According to r2SCAN+rVV10, initially bare NiAl(110), after adsorbing 13.0 Cl per nm² (0.92 nm² cell) (remark: a rebuilt layer, which a real surface needn't reach; from a provisional projection) has a mean ICOHP of the intact Al–Ni back bonds before modification, for surface Al bonded to 1 Cl of the added atoms of -1.42 eV and a bond-averaged ICOHP for intact back bonds from surface Al with 1 added Cl to neighboring Ni, after modification of -1.44 eV. At the r2SCAN+rVV10 level, the clean Ni(111) surface after uptake of 1.6 Cl atoms/nm² (0.62 nm² supercell) (remark: from a provisional projection) shows a back-bond strength as mean ICOHP before modification, Ni–Ni bonds that stay intact at surface Ni bonding to 1 added Cl of -1.09 eV and a back-bond strength as mean ICOHP after modification, intact Ni–Ni bonds of surface Ni bonded to 1 added Cl of -1.01 eV.